DFT results

Mg₅Cu, slab model of the (101̄0) surface, about 9 Å thick ({11-20} on the underlying hexagonal axes); sX-LDA; WF: 3.68 eV
IrCo2Cu2Al5 (C2/m), (010) surface, 4.0 Å film; DFT (PBEsol); WF: 4.49 eV
PtGe₂, slab model of the (110) surface, about 11 Å thick; r2SCAN meta-GGA; WF: 4.78 eV
La₆CuSe₅ (010) surface (C2/m), 12.7 Å film; HSE06 hybrid DFT; WF: 2.56 eV
TiNbSi (101̄0) surface (P6̄2m), 5.9 Å film; DFT (PBEsol); WF: 4.01 eV
ZrTiNbN₃ (110) surface (I4mm), 4.4 Å film; WC; WF: 2.24 eV
Mg₃La₃AuIn₂ (101̄0) surface (P6̄2m), 6.6 Å film; DFT (PBEsol); WF: 2.88 eV
Ca₄In₂O (001) surface (I4₁/amd), 13.7 Å film; DFT-LDA; WF: 3.38 eV